* WSSe, bismuth on the sulfur site in a sheet, substitution level 1/12: DFT-HSE06 (remark: doubtful: the step to a band edge, which was taken from another method's bands, may not hold here) computed energy separation between the highest filled and lowest empty states 0.387 eV